alpha-quartz SiO2 (P3221), Ge on Si's site next to a vacancy of O, charge 0; r2SCAN; Bader effective charge of an individual O atom at a distance of 3.3 Å from the defect center: -1.63 e; Bader effective charge of an individual O atom at a distance of 3.4 Å from the defect center: -1.63 e; Bader effective charge of an individual O atom at a distance of 3.5 Å from the defect center: -1.63 e; ⟨q_Bader⟩ over 2 Si atoms at 3.6 Å from the defect centre: 3.25 e; Bader effective charge of an individual O atom at a distance of 3.7 Å from the defect center: -1.63 e; Bader effective charge of an individual Si atom at a distance of 4.0 Å from the defect center: 3.26 e